First-principles data

Formula & Symmetry & Case & Functional & Remark & top zone-centre optical mode [1/cm] \\
\hline
Mg2HgSe2Te & Cm, no. 8 & - & PET-OMat-S (machine-learned potential) & without LO-TO splitting & 270 \\
DyPdCu3Au & R3m & - & MACE-MPA-0 (machine-learned potential) & without LO-TO splitting & 246 \\
Au3AgSn4 & R3, no. 146 & - & SevenNet-l3i5 (machine-learned potential) & without LO-TO splitting & 110 \\
SrSnS3 & Cmcm, no. 63 & - & PET-MAD-S 1.6 (machine-learned potential) & without LO-TO splitting & 344 \\
FeCo4Ga3 & P4/mmm, no. 123 & - & PET-OMat-S (machine-learned potential) & without LO-TO splitting & 277 \\
CoCu2Al4 & R-3m, no. 166 & - & EAM (force field) & doubtful: it relaxed to a cell whose proportions differ from the given one's by over 8%; without LO-TO splitting & 292 \\
Lu8Fe2InGa5 & I4/mmm, no. 139 & - & DFT-PBEsol & without LO-TO splitting & 185 \\
C10H8Cl2F2N2Pt & P-1, no. 2 & pressure: 0.5 GPa & r2SCAN+D3(BJ) & without LO-TO splitting & 3240 \\